With DD-PBE0 on HSE06 geometries, we obtain for aluminum incorporated on the germanium sublattice paired with phosphorus incorporated on the germanium sublattice in alpha-quartz germanium(IV) oxide (charge +1, spin 1/2, about C1 symmetry, nucleus: Ge with 4 O at 1.72 to 1.75 Å, 3.48 Å from the atom with the most spin) (remark: HSE06, which gave the structure, may spread the hole too far) a nuclear quadrupole coupling constant CQ of ⁷³Ge of 12.4 MHz and a ∫(ρ↑ − ρ↓) dV over the atom's Voronoi cell of -0.001 electrons.